First-principles data

Formula; Space group; Method; Lowest optical phonon frequency at Γ (imaginary shown as negative) [cm^-1]
zirconium palladium silicide (ZrPdSi); P6̄2m, hexagonal; PBEsol; 97.52
titanium chromium nitride (TiCrN); P4/nmm, tetragonal; PET-OMat-S (machine-learned potential); 177.2